Computed values

1. monoclinic CuF₂ [P2₁/c, No. 14]: SCAN (remark: not the ground state; doubtful: it includes the strain energy of another functional's geometry) formation energy -1.80 eV per atom; vs experimental value: formation enthalpy -542.7 kJ/mol (298 K)
2. Li₂PTaO₆ [R3, No. 146]: r2SCAN (remark: doubtful: it includes the strain energy of another functional's geometry) formation energy -2.53 eV per atom